First-principles data

* Li3BN2 (P42/mnm), Ge substituting for B, 1 in 4: vdW-DF (remark: doubtful) calculated widest gap in the density of states around E_F 0.760 eV
* Hf6C5N (C2/m), Zr substituting for Hf (next to 5 C and 1 N), 8.33% Zr: PBEsol electronic density of states near the Fermi level (within about 0.4 eV) 0.155 states/eV per atom
* corundum-type In2O3 (R-3c), (0001) surface, 9.7 Å film: HSE06@PBE calculated smallest direct gap 2.809 eV; vs experimental value: bulk In2O3 (Ia-3): optical gap 3.7 eV
* indium gallium arsenide InGaAs2, (100) slab, ~12 Å thick ({11-20} of the parent hexagonal lattice), outermost As replaced by Sb: HSE06 calculated electronic band gap 1.66 eV
* orthorhombic calcium aluminum germanide Ca3Al2Ge2 (No. 71), neutral native Ge interstitial (Ge_i), 35 atoms per supercell: PBE maximum atomic displacement in the host lattice 1.248 Å
* trigonal Ga2PAs (No. 156), (11-20) surface plane, 3.9 Å thick film: HSE06@PBE electron affinity (EA) 3.51 eV
* orthorhombic Fe-Co-Ni compound FeCoNi (No. 44): MACE-MPA-0 (machine-learned potential) enthalpy of formation 0.01 eV atom⁻¹
* monoclinic In6P5As (No. 8), (010) surface plane, 12.5 Å thick film: PBE ionization potential 5.22 eV
* orthorhombic thorium digermanide (No. 63), (001) surface plane, 6.0 Å thick film: PBEsol (remark: doubtful) electronic density of states near the Fermi level (within about 0.2 eV) 0.721 states/eV per atom
* trigonal Cd3Se2Te (No. 156), Sb dopant on a Te site (Sb_Te), on 1 of 4 sublattice sites: r2SCAN+D3(BJ) (remark: doubtful: the moment doesn't fit the electron count, so bands are partly filled on this k-mesh) total magnetic moment per cell 0.778 μB, largest on-site spin moment 0.190 μB
* tetragonal gallium aluminum phosphide Ga4AlP5 (No. 82), (100) surface plane, 4.4 Å thick film: PBE+D3 (remark: doubtful: it includes the strain energy of another functional's geometry) specific surface energy 1.42 J m-2
* tetragonal HfZrGe2O8 (No. 82): r2SCAN calculated electronic band gap 4.73 eV